Computed values

r²SCAN run on Y₆Ni₂Li₃CuAl₆ (P6̄, No. 174) (remark: doubtful: it includes the strain energy of another functional's geometry) finished: energy relative to the composition-weighted average of Y₃NiCu₂Al₃ and Y₃NiLi₂Al₃ in their P6̄2m forms = 3.662 meV atom⁻¹
optPBE-vdW run on Y3NiLiCuAl3 (P-62c) (remark: doubtful: it includes the strain energy of another functional's geometry) finished: energy relative to the composition-weighted average of Y₃NiCu₂Al₃ and Y₃NiLi₂Al₃ in their P6̄2m forms = 8.627 meV atom⁻¹